Computed values

Formula	Case	Functional	Remark	Result
bare Cu(111)	reaction Si2Cl6 → Si2Cl5* + Cl*, 0.88 nm² cell	optB88-vdW//r2SCAN+rVV10	r2SCAN+rVV10 missed its lab check on barriers; a lower, reacted state exists	activation barrier (from the adsorbed state) 0.81 eV
w-GaN:Gd with Gd at 8.33% of cation sites	(0001) film, biaxial strain ε = +3%, one Ga<sub>44</sub>Gd<sub>4</sub>N<sub>48</sub> quasirandom cell, lowest-lying unconstrained +P to −P path found, 48 f.u.	r2SCAN	not checked against measurements	switching barrier 82.2 meV per formula unit
amorphous InGaZnO4 of low density (5.53 g/cm³)	O atom (bonded to 1 In, 1 Ga and 1 Zn; 3.86 Å from the defect) at interstitial H (charge -1; as a hydroxyl; nearest metals Zn at 2.3 Å, Zn at 2.4 Å, Ga at 3.0 Å, In at 3.0 Å and Zn at 3.0 Å)	HSE06 on r2SCAN geometries	such values missed their lab check; a learned potential made the glass; metals trap two of the electrons, and in HSE06 such forms are almost never as stable as charge +1; includes a lasting rearrangement of the glass	quadrupole coupling C_Q of ¹⁷O 5.95 MHz
Hf(NH<sub>3</sub>)Cl<sub>2</sub>(a) → HfCl<sub>2</sub>(a) + NH<sub>3</sub>(a), HfN(100), Hf/N termination	-	rev-vdW-DF2	the program warned about an electronic state	Hf-N distance in the transition state (breaking bond) 2.88 Å; magnitude of the transition state's imaginary frequency (rigid slab) 165 cm-1; net Bader charge on the adsorbate in the transition state -0.27 e; zero-point correction to the forward barrier -0.05 eV
a vacancy of Sn in free-standing monolayer 1T-SnSe2	-	dielectric-dependent range-separated hybrid r2SCAN	the same atoms are lower as another defect; such values missed their lab check	transition level above valence band (0/-1) 2.13 eV; transition level below conduction band (0/-1) 0.23 eV; transition level relative to the vacuum level (0/-1) -4.91 eV
bare TiN(100)	surface N atom (bonded to 5 Ti, and to Si of the adsorbate; 0.2 Å above the adsorbate-free surface's top heavy atom) beside intact adsorbed SiH(NMe2)3, coverage 0.86 per nm²	r2SCAN ΔSCF on r2SCAN+rVV10 geometries	its lab check passed, but had no case like this	core-level N 1s binding energy (from the Fermi level, calibrated to one measured line) 397.40 eV; core-level N 1s binding-energy shift (relative to the substrate's own line) 0.18 eV; initial-state part of the N 1s shift (relative to the substrate's own line) -0.01 eV; final-state (screening) part of the N 1s shift (relative to the substrate's own line) 0.19 eV
rearranged form of amorphous Si3N4 with F and NH, after replacing 3.4 N per nm² by 3 F each	reaction N(surface) + 3/2 F2(g) → 3 F(surface) + 1/2 N2(g), surface area of 1.16 nm² per cell	rev-vdW-DF2//r2SCAN+rVV10	not checked against measurements; a rebuilt layer, which a real surface needn't reach; its edge-sharing tetrahedra may be unusually reactive; one patch of a glass that a learned potential made	mean reaction energy (from zero up to this coverage) -10.83 eV
α-quartz SiO<sub>2</sub>(0001) at a coverage of 9.7 F nm⁻²	etch step (*O)2SiF2 + COF2(g) → (*O)SiF3 + *OCOF (COF2 breaking the Si-O back bond), simulation cell of 1.44 nm²	transition-state theory on HSE06-D3(BJ)//r2SCAN+rVV10	r2SCAN+rVV10 missed its lab check on barriers	log10 of the rate of crossing the barrier in s⁻¹ (from the gas at 1 Torr, per free site, 25 °C) -37.3; log10 of the rate of crossing the barrier in s⁻¹ (from the gas at 1 Torr, per free site, 250 °C) -21.2; log10 of the rate of crossing the barrier in s⁻¹ (from the gas at 1 Torr, per free site, 600 °C) -12.5; log10 of the rate constant of crossing the barrier in s⁻¹ (from the adsorbed state, 25 °C) -29.6; log10 of the rate constant of crossing the barrier in s⁻¹ (from the adsorbed state, 250 °C) -12.4